Computed values

formula; symmetry; theory; result
PtRhY2; Pmc21, orthorhombic; DFT (r2SCAN); "minimum Y–Rh interatomic distance 2.81 Å; minimum Rh–Pt interatomic distance 2.85 Å"
Y3Sc; P63/mmc; DFT (r2SCAN); "lightness in the CIE L*a*b* color space 78; CIE a* 3; b* -3; chroma in the CIE L*a*b* colour space 4"
Ir2Nb2Sr; I4/mmm, tetragonal; DFT (r2SCAN); "occupation n_4d per Nb atom 4.3; Nb 4d-band center vs. EF (occupied states) -2.81 eV; occupation n_5d per Ir atom 7.9; Ir 5d-band center vs. EF (occupied states) -3.63 eV"
Co2PtZr5; I4/mcm, tetragonal; DFT (r2SCAN); "width of the hyperbolic frequency range 0.00 eV; avg. Im ε_inter for λ from 800 to 2500 nm 53"